supported Ta_3 cluster on bare β-phase Si3N4(0001), lowest flat-lying form by r2SCAN+rVV10 (remark: the surface is metastable, as it has a lower form) -> shortest Ta-Ta bond length in the cluster 2.66 Å, min. distance to a surface nitrogen atom 1.91 Å, cluster net charge from Bader analysis 3.44 e, net Hirshfeld spin moment of the cluster 1.5 Bohr magnetons, adhesion energy of the cluster to the support, without cluster relaxation energy (positive = attractive) 18.39 eV